Computed values

Q: What does ωB97M-V//ωB97X-D3(BJ) give for the gas-phase dissociative ionization e⁻ + PMe2(SiMe3) → PMe(SiMe3) + CH3⁺ + 2 e⁻ (remark: not checked against measurements)?
A: The thermochemical threshold E_th(0 K) is 12.82 eV.

Q: What does RPBE on rescaled r2SCAN geometries give for a free-standing 3.21 nm thick (001) film of Al3Ti (I4/mmm) (D022 structure, 15 atomic layers, both faces Al-terminated) (remark: this method missed its lab check on elements' work functions)?
A: The work function is 4.12 eV.

Q: What does r2SCAN give for Ge on the Y site complexed with H at an interstitial site in C-type Y2O3 (net charge +2, at the Y lattice position having 6 O atoms 2.25 to 2.33 Å away)?
A: The net atomic charge from Bader analysis for one Y atom 4.6 Å from the center of the defect is 2.22 e, the net atomic charge from Bader analysis for one Y atom 4.7 Å from the center of the defect is 2.21 e and the net atomic charge from Bader analysis for one Y atom 4.8 Å from the center of the defect is 2.20 e.

Task: estimate the LAK on r2SCAN geometries result for an O atom (bonded to 1 In, 1 Ga and 2 Zn; 3.68 Å from the defect) at an O vacancy (charge 0; the missing O was bonded to 1 Ga and 2 Zn; nearest metals Ga at 1.5 Å, Zn at 1.7 Å, Zn at 2.2 Å, Zn at 3.1 Å and Zn at 3.2 Å) in a-InGaZnO (In:Ga:Zn = 1:1:4) (remark: such values missed their lab check; a learned potential made the glass).
Answer: nuclear quadrupole coupling constant C_Q of ¹⁷O 2.58 MHz

Q: What does BEEF-vdW + harmonic transition-state theory on rescaled rev-vdW-DF2 geometries and vibrations give for inward diffusion of S at the Si-terminated ZrSi2(021) surface (axes c < a < b, 1.6 S atoms/nm², from its most stable site on the surface to that up to 2.58 Å deep) (remark: not checked against measurements)?
A: The log₁₀ k (T = 200 °C, k in s⁻¹) is -39.0, the log₁₀ k (T = 300 °C, k in s⁻¹) is -30.0 and the log₁₀ k (T = 400 °C, k in s⁻¹) is -23.6.

Task: estimate the r2SCAN on r2SCAN+rVV10 geometries result for an O atom (in C4H10AlO4; bonded to 2 O) of the adsorbed product of the step O-AlMe(OiPr)* + O3 → O-Al(OiPr)(OOOMe)* (earlier: AlMe2(OiPr) monomer binds at O-H and loses Me as CH4) on hydroxylated α-Al2O3(0001) slab carrying 15.3 bridging OH groups per square nanometer of surface (at a coverage of 0.73/nm²) (remark: the product may have lower forms).
Answer: Bader charge on O in the ground state -0.10 e

Task: estimate the TASK result for near-interface Zn_Si in an a-SiO2/a-InGaZnO4 stack (distance to interface 1 = 1.1 Å, in a-SiO2, O coordination number 4) (remark: one site in one model; a metastable level in HSE06; includes a wider rearrangement of the stack; not converged with the cell's size; the same calculation in HSE06 missed its lab check).
Answer: (-1/-2) charge transition level above the VBM of amorphous InGaZnO4 0.24 eV

Task: estimate the r2SCAN+rVV10 with HSE06 band edges result for C on the Pb site in rock-salt PbSe (#225) (remark: a lower state may be missing; a further charge may be stable; this method missed its lab check).
Answer: lowest stable charge state 0.00 e

Task: estimate the HSE06 result for B on the N site complexed with B on the N site in h-BN (at the measured lattice, charge +1, spin 1/2, about Cs symmetry, nucleus: B with 4 B at 1.56 to 1.81 Å, part of the defect and with the most spin, mean of 2 alike) (remark: in a test radical the isotropic part was over 25% off the all-electron value).
Answer: ¹¹B isotropic HFCC 14.3 MHz and ¹¹B anisotropic hyperfine constant b (A∥ = a + 2b) 14.6 MHz

Task: estimate the r2SCAN result for P on W's site in amorphous W36Si14N50 (mean over sites) (remark: not checked against measurements; a learned potential made the glass; some hops don't start from their lowest state; the glass settled further at some sites; sites were chosen for an easy hop of the host's atom).
Answer: migration barrier into a neighboring W vacancy 1.10 eV

Q: What does r2SCAN+rVV10 give for RuO4 precursor or reactant on an unpassivated monoclinic HfO2(001) surface (adsorbed without dissociation, 0.95/nm²) (remark: the surface is metastable, as it has a lower form; a bond of the surface opens)?
A: The sum of the net atomic Bader charges over the adsorbate is -1.16 e and the VL shift upon adsorption is 0.07 eV.

Q: What does HISS give for an N vacancy near the interface of Si3N4 on the polar faces of Al0.25Ga0.75N (5.5 Å into the amorphous Si3N4 from interface 1, the metal face, (0001), of Al0.25Ga0.75N against Si3N4, at a site bonded to 3 Si) (remark: one site in one model; shallow levels aren't counted; the defect moves or rebonds away from this site)?
A: The stable defect charge at E_F − E_V = 0, with E_V that of Al0.25Ga0.75N is 1 e and the stable charge state at the CBM of Al0.25Ga0.75N is -1 e.